Simulation summary

We ran Boltzmann equation in PET-MAD, on a structure that the potential relaxed and DFT didn't on half-Heusler ScPtSb (No. 216) (temperature: 300) and found that its wave-like tunneling fraction of κ_L at room temperature from the Boltzmann transport equation with a machine learning potential is 0.67 %, its four-phonon scattering rate normalized to the total rate for heat-carrying phonons at room temperature (BTE with MLP force constants) is 5.2 %, its phonon mean free path at 50% cumulative lattice thermal conductivity at room temperature (BTE, machine-learning potential) is 126.3 nm, its phonon thermal conductivity along a at room temperature from the BTE with MLIP force constants is 12.64 W m⁻¹ K⁻¹, its MLIP-based phonon thermal conductivity in the b direction at room temperature from Boltzmann transport theory is 12.64 W m⁻¹ K⁻¹ and its lattice thermal conductivity κ_L in the c direction at room temperature from the phonon BTE with a machine learning interatomic potential is 12.64 W m⁻¹ K⁻¹.

We ran Boltzmann equation in PET-MAD, on a structure that the potential relaxed and DFT didn't on cubic MoSI (No. 216) (temperature: 300) and found that its wave-like tunneling fraction of κ_L at room temperature from the Boltzmann transport equation with a machine learning potential is 2.62 %, its four-phonon scattering rate normalized to the total rate for heat-carrying phonons at room temperature (BTE with MLP force constants) is 5.0 %, its phonon mean free path at 50% cumulative lattice thermal conductivity at room temperature (BTE, machine-learning potential) is 46.0 nm, its phonon thermal conductivity along a at room temperature from the BTE with MLIP force constants is 3.55 W m⁻¹ K⁻¹, its MLIP-based phonon thermal conductivity in the b direction at room temperature from Boltzmann transport theory is 3.55 W m⁻¹ K⁻¹ and its lattice thermal conductivity κ_L in the c direction at room temperature from the phonon BTE with a machine learning interatomic potential is 3.55 W m⁻¹ K⁻¹.